DFT results

Formula & Space group & Theory & Calculated E$_{gap}$ [eV] \\
\hline
Na$_2$MgSnTe$_4$ & I$\bar{4}$2m & HSE06 hybrid DFT & 1.26 \\
LiCuZrTe$_3$ & Pnma & B3LYP & 1.10 \\
Ca$_2$MnTaO$_6$ & P2$_1$/m & HSE06 hybrid DFT & 2.46 \\
AgNO$_3$ (silver(I) nitrate) & R3c & HSE06 hybrid DFT & 3.58 \\